First-principles data

In4GaAsSb4 in R3m, at 4.5 GPa
functional: PET-OMat-S (machine-learned potential)
remark: without LO-TO splitting
highest zone-center phonon frequency: 221 cm⁻¹